## simple cubic germanium, substitutional Bi (Bi_Ge), 1 out of 32
r²SCAN results
energy of substitution: 0.67 eV

## NbMoCN in P3m1, No. 156, Sb replacing Nb (Sb_Nb), 1 out of 9
MACE-MPA-0 (machine-learned potential) results
energy of substitution: 4.50 eV

## ordered NbW0.5Mo0.5S4 in Pmm2, No. 25, Ta replacing Nb (Ta_Nb) (site 2 of 2), 1 out of 4
r²SCAN+rVV10 results
energy of substitution: -0.01 eV

## ordered Hf0.5Zr0.5 in P-6m2, No. 187, Sc replacing Hf (Sc_Hf), 1 out of 18
PET-MAD-S 1.6 (machine-learned potential) results
energy of substitution: -0.08 eV